Calculated properties

crystal  symmetry  case  lab value  functional  remark  net magnetization [μ_B/atom]
Li2MnSnSe4  I-4  -  -  DFT-r2SCAN  -  0.00
BaCrF₆  R-3, rhombohedral  -  -  DFT-PBEsol  -  0.25
MnTe  Cmc21  +2.4% uniaxial strain along [100]  -  DFT (LDA)  -  0.00
Sr₄CoAu  P4/mmm, tetragonal  -  -  PBEsol+SOC  -  0.12
Cr₁₀MnCu  C2/m, monoclinic  -  -  DFT-PBEsol  -  0.07
MnRh₂Ga  Fm-3m, cubic  under uniaxial strain of +1.5% in the [001] direction  -  LDA+SOC  -  1.02
Ba₂IrNiO₆  Fm-3m, cubic  +2% isotropic strain within the (001) plane  -  DFT (LDA)  -  0.43
TiCo₂Ge  Fm-3m, cubic  +2% isotropic strain within the (110) plane  unstrained TiCo2Ge (L2_1, Fm-3m): saturation moment per atom = 0.485 μB  DFT-HSE06  doubtful  0.50
BaSr₂NiSi₂O₈  P-3m1, trigonal  -  -  PBEsol+U  -  0.14
rhombohedral divanadium trioxide  -  -3% isotropic strain within the (10-10) plane  -  DFT (LDA)  -  0.25
NiSnF₆  R-3, rhombohedral  -  -  DFT (LDA)  -  0.25
PtNi₃  R-3m, rhombohedral  applied [1-100]–[0001] shear of +1.5%  unstrained Ni0.75Pt0.25 (alloy): saturation moment per atom = 0.44 μB  DFT-HSE06  -  0.82